According to r2SCAN, Th5Pb4 (space group P63/mcm) has an average Bader volume of Th of 28.1 Å^3 and an average Bader volume of Pb of 34.3 Å^3.

At the r2SCAN level, LaNi5In7 (space group Imm2) shows a principal component of the electric field gradient at the lanthanum site of 5.22 ×10²¹ V/m², a La-site field-gradient asymmetry parameter of 0.26, a La quadrupolar coupling constant CQ (absolute value) of 26.0 MHz and a maximum lanthanum nuclear quadrupole resonance (NQR) frequency of 5.54 MHz.

At the r2SCAN level, CaY3Se4 (space group I4/mmm) shows a principal component of the electric field gradient at the calcium site of 0.21 ×10²¹ V/m², a Ca-site field-gradient asymmetry parameter of 0.00, a Ca quadrupolar coupling constant CQ (absolute value) of 0.210 MHz and a maximum calcium nuclear quadrupole resonance (NQR) frequency of 0.045 MHz.

According to r2SCAN, ordered Ba0.5Ca0.5CO3 (space group C2/c, monoclinic) has a density of states effective mass for electrons of 3.9 mₑ, a 300 K effective density of conduction-band states NC of 1.9e+20 per cm³, a splitting between the lowest and second-lowest conduction bands of 0.19 eV, an effective mass of a hole (m*h) of 2.8 mₑ, a mdh* of 3.6 mₑ and an effective density of states at the valence band edge at 300 K of 1.7e+20 per cm³.

According to r2SCAN, ZnCu2Ti3 (space group P4/mmm, tetragonal) (remark: metallic, and in good metals electrons carry most of the heat) has a bulk-to-shear modulus ratio of 2.55, a longitudinal speed of sound of 5.61 km/s, a transverse speed of sound of 2.85 km/s, a Debye-averaged speed of sound of 3.19 km/s, a ΘD of 388 K and a minimum lattice thermal conductivity of 1.0 W/m-K.

At the r2SCAN level, MnNiIrAl (space group F-43m) shows a stiffness coefficient c11 of 270 GPa, a stiffness coefficient c12 of 165 GPa and a stiffness coefficient c44 of 134 GPa.

According to r2SCAN, AlZnPd2Sc4 (space group R-3m, rhombohedral) has a Drude plasma frequency of 4.41 eV, an RMS Fermi velocity of 4.80 ×10⁵ m/s, a figure of merit ρ0λ of 12.5 ×10⁻¹⁶ Ω m², a minimum unscreened plasma frequency of 4.25 eV, a maximum Drude plasma frequency of 4.49 eV and a ρ × λ (best axis) of 12.2 ×10⁻¹⁶ Ω m².

At the r2SCAN+rVV10 level, Nb2Ba3S7 (space group I4/mmm, tetragonal) shows a ħω_p (intraband, unscreened) of 2.98 eV, a lowest of the three principal unscreened plasma energies of 0.40 eV, a lowest plasmon frequency of 1.22 eV, an above-plasmon transparency window width of 0.38 eV, a total solar absorptance of an opaque surface of 63 % and a T_vis of a 10 nm film of 61 %.

At the r2SCAN+rVV10 level, Fr5KBr6 (space group C2/m) shows an average Bader charge of Fr of 0.84 e, an average Bader charge of K of 0.86 e and an average Bader charge of Br of -0.84 e.

At the r2SCAN level, Ir2InGa2 (space group I4/mmm) shows a lightness (L*) of 75, a redness (a*) of 3, a yellowness (b*) of 1 and a chroma C* of 3.

At the r2SCAN level, Ti2MgCaO6 (space group R3, rhombohedral) shows a formation enthalpy of -3.3 eV atom⁻¹.

At the r2SCAN level, Pd2MnNb (space group P4/mmm, tetragonal) shows a Re(ε) at 633 nm of 15 and an imaginary dielectric function ε2(633 nm) of 35.

At the r2SCAN+rVV10 level, Ge2AsS2 (space group C2/m, monoclinic) shows a dip position in the reflection spectrum of 520 nm and a minimum reflectance of the dip of 27 %.

According to r2SCAN, PtRu2Y3 (space group P4/mmm, tetragonal) has a PDOS(EF) of yttrium 4d orbitals per eV per atom of Y of 0.32, a PDOS(EF) of ruthenium 4d orbitals per eV per atom of Ru of 0.30 and a PDOS(EF) of platinum 5d orbitals per eV per atom of Pt of 0.088.

According to r2SCAN, GaIrCu2 (space group F-43m, cubic) has a reflectivity at 450 nm of 51 %, a reflectivity at 550 nm of 59 %, a reflectivity at 633 nm of 60 % and a reflectivity at 650 nm of 60 %.

At the r2SCAN level, EuLi2GeO2S2 (space group C2, monoclinic) shows a shortest Ge–O distance of 1.77 Å, a shortest Li–O distance of 1.94 Å, a shortest Ge–S distance of 2.21 Å and a shortest Eu–O distance of 2.46 Å.